First-principles data

Hg3SeTe2 in Cm, Imm2 order | PET-MAD-S 1.6+D3(BJ) (machine-learned potential) | E − E(Cc ordering) 0.506 meV/atom
AuSn2Sb3 in Cm, atomic ordering with Imm2 symmetry | optB88-vdW (remark: doubtful: it includes the strain energy of another functional's geometry) | E − E(Cc ordering) 2.119 meV/atom